Simulation summary

Ag2 Al1 Ga1 Te4 (I-4), (101)-oriented surface, outermost layer Ag, subsurface Te, Ag, Te and Ga and, on the other side, outermost layer Te, subsurface Al
functional: r2SCAN+rVV10
mean surface excess energy per unit area: 0.46 J/m2
tensile surface stress averaged over both faces and all in-plane directions: 0.1 N/m

beta-Lu2Si2O7, Al_Si
functional: DFT-HSE06
full width at half maximum of the emission band at 300 K for electron capture at charge 0: 0.74 eV

Ge1 Sb1 Zr1 (P4/nmm), (101)-oriented surface, outermost layer Sb, subsurface Ge
functional: DFT-r2SCAN
change in distance of the outermost Sb atoms from the slab midplane on relaxation: -0.06 angstrom

Ge3 Hf5 (P63/mcm), (10-10)-oriented surface, outermost layer Ge, subsurface Hf
functional: DFT-r2SCAN
workfunction: 4.4 eV